Simulation summary

| Crystal | Symmetry | Case | Method | Remark | Result |
|---|---|---|---|---|---|
| beta-gallia | - | Na_Ga, net charge -1, electron spin 1/2, host Ga site with 6 bonds to O averaging 2.00 Å, symmetry close to C1 | PBEsol on HSE06 geometries | - | integrated spin density summed over all Ga sites -0.01 electrons; integrated spin density summed over all Na sites 0.00 electrons; integrated spin density summed over all O sites 1.01 electrons |
| monoclinic indium gallium zinc oxide | P2/m | S_O, Ga and Zn ordered in rows, charge +3, spin 1/2, on the O site with 3 In and 1 Zn at a mean 2.12 Å, about C1 symmetry | r²SCAN on HSE06 geometries | this charge is never the stable one | integrated spin density summed over all Ga sites 0.00 electrons; integrated spin density summed over all In sites 0.01 electrons; integrated spin density summed over all O sites 0.48 electrons; integrated spin density summed over all S sites 0.47 electrons; integrated spin density summed over all Zn sites 0.04 electrons |